Q: What does r²SCAN+rVV10 give for a cubic YNi2(110)/cubic GaAs(110) junction (remark: this method failed a lab check: work of separation)?
A: The work of separation is 2.57 J/m².

Q: What does r²SCAN+rVV10 give for P42/mnm IrO2(110) on Pnnm CuSe2(101)?
A: The work of separation is 1.22 J/m², the shortest distance across is 1.85 Å and the contact potential is 0.80 eV.